{"formula": "zinc-blende aluminum monophosphide", "case": "substitutional iodine impurity at the phosphorus site", "xc": "DD-RSH-CAM", "shortest I–Al bond length, q = +2 [Å]": 2.76, "iodine displacement from the lattice site in the +2 charge state [Å]": 0.02, "shortest I–Al bond length, q = +1 [Å]": 2.75, "iodine displacement from the lattice site in the +1 charge state [Å]": 0.14, "shortest I–Al bond length, q = 0 [Å]": 2.73, "iodine displacement from the lattice site in the 0 charge state [Å]": 0.15}